Calculated properties

1. 4H-SiC, F substituting for C, quasi-cubic C site, spin moment 0 μB in charge state +1 and 1 μB in charge state 0: r²SCAN (remark: from an extrapolated curve; such barriers missed their lab check, and real ones can be far lower) classical capture barrier from the configuration-coordinate curves (electron capture at charge +1) 0.06 eV, Marcus capture barrier (electron capture at charge +1) 0.07 eV, Marcus capture barrier (hole capture at charge 0) 1.25 eV
2. monoclinic HfO2 in P2_1/c, monoclinic, Ir interstitial, spin magnetic moments of 0 and 1 μB in charge states +3 and +2, respectively: HSE06 (remark: a lower electronic state was found; the host also self-traps holes; such barriers missed their lab check, and real ones can be far lower) classical capture barrier from the configuration-coordinate curves (hole capture at charge +2) 0.00 eV, Marcus capture barrier (hole capture at charge +2) 0.01 eV
3. quartz (SiO2) in P3_221, trigonal, Zn substituting for Si, spin magnetic moments of 0 and 1 μB in charge states 0 and -1, respectively: HSE06 (remark: a lower electronic state was found; one vibration describes it poorly; such barriers missed their lab check, and real ones can be far lower) classical capture barrier from the configuration-coordinate curves (electron capture at charge 0) 0.01 eV
4. monoclinic Ga2O3, Tc substituting for Ga, 6-fold O-coordinated Ga site, mean distance 2.00 Å, total magnetic moment 1 μB for q = +3 and 2 μB for q = +2, metastable configuration for q = +3: HSE06 (remark: the host also self-traps holes; such barriers missed their lab check, and real ones can be far lower) classical capture barrier from the configuration-coordinate curves (hole capture at charge +2) 0.13 eV, Marcus capture barrier (hole capture at charge +2) 0.14 eV
5. bixbyite In2O3 in Ia-3, Be on In's site, on the In site with 6 O neighbours at a mean 2.19 Å, net spin 1 μB at charge 0 and 0 μB at charge -1: HISS (remark: the same atoms are lower as another defect; the host also self-traps holes; from an extrapolated curve; such barriers missed their lab check, and real ones can be far lower) classical capture barrier from the configuration-coordinate curves (hole capture at charge -1) 0.05 eV
6. zinc-blende Si0.5Ge0.5, N substituting for Si, alloy with ordered site occupancy, spin-only moment 1 μ_B at charge state 0, 0 μ_B at charge state -1, higher-energy metastable configuration at charge state -1: r²SCAN (remark: the same atoms are lower as another defect; such barriers missed their lab check, and real ones can be far lower) classical capture barrier from the configuration-coordinate curves (electron capture at charge 0) 0.19 eV, Marcus capture barrier (electron capture at charge 0) 0.17 eV, Marcus capture barrier (hole capture at charge -1) 2.35 eV
7. alpha-Al2O3 in R-3c, interstitial O, net spin 0 μB at charge 0 and 1 μB at charge -1: r²SCAN (remark: one charge is never the lowest (negative U); such barriers missed their lab check, and real ones can be far lower) classical capture barrier from the configuration-coordinate curves (hole capture at charge -1) 0.24 eV
8. monoclinic ZrO2 in P21/c, S on O's site, on the O site with 3 Zr neighbours at a mean 2.09 Å, net spin 1 μB at charge +5 and 0 μB at charge +4, in a metastable form at charge +4: r²SCAN (remark: it has rearranged away from the named sites; one charge is never the lowest (negative U); an unsure charge correction; one charge would lose its carrier to a band; the host also self-traps holes; such barriers missed their lab check, and real ones can be far lower) classical capture barrier from the configuration-coordinate curves (hole capture at charge +4) 0.29 eV
9. diamond cubic Si in Fd-3m, Sn on Si's site next to interstitial H, net spin 0 μB at charge +1 and 1 μB at charge 0, in a metastable form at charge +1: r²SCAN (remark: one charge is never the lowest (negative U); one charge would lose its carrier to a band; such barriers missed their lab check, and real ones can be far lower) classical capture barrier from the configuration-coordinate curves (hole capture at charge 0) 0.08 eV, Marcus capture barrier (hole capture at charge 0) 0.08 eV
10. zinc-blende GaAs in F-43m, Ni on Ga's site, net spin 2 μB at charge -1 and 1 μB at charge -2: DD-r²SCAN (remark: such barriers missed their lab check, and real ones can be far lower) classical capture barrier from the configuration-coordinate curves (electron capture at charge -1) 0.03 eV, Marcus capture barrier (electron capture at charge -1) 0.03 eV
11. hexagonal GaN, defect pair of a missing N atom and a H interstitial, spin magnetic moments of 0 and 1 μB in charge states +2 and +1, respectively: r²SCAN (remark: one charge is never the lowest (negative U); one vibration describes it poorly; from an extrapolated curve; such barriers missed their lab check, and real ones can be far lower) classical capture barrier from the configuration-coordinate curves (electron capture at charge +2) 0.10 eV, Marcus capture barrier (electron capture at charge +2) 0.09 eV, Marcus capture barrier (hole capture at charge +1) 0.12 eV
12. β-Si3N4, vanadium substituting for Si, spin magnetic moments of 1 and 2 μB in charge states 0 and -1, respectively: HSE06 (remark: such barriers missed their lab check, and real ones can be far lower) classical capture barrier from the configuration-coordinate curves (electron capture at charge 0) 1.70 eV, Marcus capture barrier (electron capture at charge 0) 1.62 eV, classical capture barrier from the configuration-coordinate curves (hole capture at charge -1) 1.27 eV, Marcus capture barrier (hole capture at charge -1) 1.14 eV
13. InGaZnO4 in P2/m, monoclinic, N substituting for O, cation-ordered structure, O site coordinated by 2 Ga + 2 Zn (mean distance 1.99 Å), total magnetic moment 2 μB for q = +3 and 1 μB for q = +2: r²SCAN (remark: one charge is never the lowest (negative U); the spin is unsure; from an extrapolated curve; such barriers missed their lab check, and real ones can be far lower) classical capture barrier from the configuration-coordinate curves (electron capture at charge +3) 0.02 eV, Marcus capture barrier (electron capture at charge +3) 0.04 eV, Marcus capture barrier (hole capture at charge +2) 0.23 eV
14. diamond-cubic Ge in Fd-3m, Mn on Ge's site, net spin 3 μB at charge 0 and 4 μB at charge -1: r²SCAN (remark: may be a broken-symmetry spin state; depends on the cell's size; the carrier changes its orbital on the way; from an extrapolated curve; such barriers missed their lab check, and real ones can be far lower) classical capture barrier from the configuration-coordinate curves (electron capture at charge 0) 0.37 eV